Simulation summary

Task: estimate the rev-vdW-DF2 result for magnesium acetylide (MgC₂) (space group P4₂/mnm).
Answer: second-order elastic constant C33 113.0 GPa, second-order elastic constant C44 13.92 GPa and Poisson's ratio (Voigt–Reuss–Hill average) 0.349

Task: estimate the r2SCAN result for Hg7Cu (space group I4/mmm) (remark: doubtful: it relaxed to a cell whose proportions differ from the given one's by over 8%).
Answer: average volume per atom 23.1 Å³/atom

Q: What does r2SCAN give for ordered Mg₀.₅Cd₀.₅S₀.₅Se₀.₅ (space group R3m) (on the lattice of MgZnSSe)?
A: The calculated lowest direct bandgap is 1.996 eV.

Q: What does RS-DDH give for BePRb (space group P6₃/mmc)?
A: The calculated lowest direct bandgap is 1.794 eV.

Q: What does evGW0@r²SCAN give for Cd₂S₅TeZn₄ (space group P3) (-4.5% biaxial strain in the (0001) plane)?
A: The calculated lowest direct bandgap is 2.817 eV.

Task: estimate the PBEsol result for Br₆CrCs₂In (space group Fm3̄m) (remark: not the ground state).
Answer: formation enthalpy -1.32 eV atom⁻¹

Q: What does MS-PBEl give for MgHgPb2P4 (space group I-4)?
A: The average volume per atom is 27.1 Å³/atom.

Q: What does SevenNet-l3i5 (machine-learned potential) give for W5Mo4Fe (space group P4/mmm)?
A: The bulk modulus K is 263 GPa.

Q: What does optPBE-vdW give for Hf4MnFe3 (space group P4/mmm) (at 4 GPa)?
A: The average volume per atom is 15.2 Å³/atom.

Task: estimate the PBEsol result for Be₃S₄Te₂Zn₃ (space group P3m1).
Answer: second-order elastic constant C13 37.01 GPa, second-order elastic constant C33 154.2 GPa, second-order elastic constant C44 33.10 GPa, Poisson's ratio (Voigt–Reuss–Hill average) 0.272, polycrystalline P-wave velocity 5.372 km/s and S-wave velocity of the polycrystalline material 3.007 km/s

Q: What does PBEsol give for Fe₄MnPd₃ (space group P4/mmm)?
A: The electronic DOS in a window of about ±0.2 eV centered on the Fermi energy is 0.745 states/eV per atom, the spin polarization near the Fermi level is -4.88 % and the maximum local spin moment is 2.966 μ_B.

Task: estimate the MACE-MPA-0 (machine-learned potential) result for Fe2PtMn2Ni2 (space group C2/m) (remark: without LO-TO splitting).
Answer: ω_max(Γ) 230 1/cm

Task: estimate the PET-MAD-S 1.6 (machine-learned potential) result for Au₂Cu₂In₃ (space group C2/m).
Answer: average volume per atom 18.4 Å³/atom

Q: What does TM give for AgFeSe₄Sn (space group Imma)?
A: The net magnetic moment μ is 0.14 μB/atom.

Q: What does PBEsol give for Y3Pd2Sn7 (space group R-3m)?
A: The electronic DOS in a window of about ±0.4 eV centered on the Fermi energy is 0.597 states/eV per atom.

Q: What does MS-PBEl give for Al₂CuNi₃ (space group P3m1) (+2.4% biaxial strain in the (11-20) plane)?
A: The electronic DOS in a window of about ±0.2 eV centered on the Fermi energy is 0.740 states/eV per atom.

Q: What does LDA give for InPd₅Sb (space group P4/mmm)?
A: The calculated band gap E_g is 0.00 eV.

Task: estimate the M11-L result for Co₄Si₄TaV₃ (space group Pm).
Answer: electronic DOS in a window of about ±0.4 eV centered on the Fermi energy 0.466 states/eV per atom

Q: What does mBEEF give for C₄TaTi₂V₃ (space group P3̄m1) (at 16 GPa)?
A: The net magnetic moment μ is 0.24 μB/atom.

Q: What does SevenNet-0 (machine-learned potential) give for MgB4 (space group Pnma) (+1.2% biaxial strain in the (100) plane)?
A: The strain energy E_s is 2.242 meV/atom and the avg. in-plane stress (+ = tension) is 3.429 GPa.

Q: What does HSE06+D3 give for CdMg₂O₆Sn₃ (space group Cm)?
A: The CBM effective mass is 0.29 m₀.

Task: estimate the r2SCAN result for Ca₃MgO₁₆W₄ (space group C2) (remark: doubtful).
Answer: CBM effective mass 3.52 m₀

Task: estimate the r2SCAN result for AuNiSi₂Zr (space group I4̄m2).
Answer: formation enthalpy -0.55 eV atom⁻¹

Task: estimate the HSE06 result for Ba₂BiO₆Sc (space group Fm3̄m).
Answer: cell parameter a 8.363 Å, theoretical density 7.093 g/cm3 and mean NN distance 2.259 Å

Q: What does mTASK give for AlCu₁₄Mn (space group P4/mmm)?
A: The electronic DOS in a window of about ±0.4 eV centered on the Fermi energy is 0.259 states/eV per atom, the spin polarization near the Fermi level is -3.59 % and the maximum local spin moment is 4.325 μ_B.

Q: What does PBEsol give for 21H-silicon carbide (-3% biaxial strain in the (0001) plane)?
A: The static dielectric constant κ is 10.4.
Measurements on unstrained SiC (α, P63mc) find a static permittivity of 9.7 (298 K, DC).

Q: What does r²SCAN+D3(BJ)-ATM give for Ca₂O₆RuZn (space group I4/m)?
A: The electronic DOS in a window of about ±0.2 eV centered on the Fermi energy is 0.243 states/eV per atom, the spin polarization near the Fermi level is 99.99 % and the maximum local spin moment is 1.208 μ_B.

Q: What does PBEsol give for ordered Mg₀.₆₂₅Cd₀.₃₇₅ (space group Cmmm) (on the lattice of Mg5Ag3)?
A: The electronic DOS in a window of about ±0.2 eV centered on the Fermi energy is 0.312 states/eV per atom.

Task: estimate the MACE-MPA-0 (machine-learned potential) result for Ba₂MnSe₄ (space group Fmmm) (remark: not the ground state).
Answer: formation enthalpy -1.34 eV atom⁻¹

Task: estimate the r2SCAN result for CdS₂Sn (space group P3̄m1).
Answer: CBM effective mass 0.28 m₀

Q: What does MS-B86bl give for MoTa₇ (space group R3̄m)?
A: The average volume per atom is 17.4 Å³/atom.

Q: What does PBEsol give for CoCu₇ (space group P6̄m2)?
A: The calculated band gap E_g is 0.00 eV.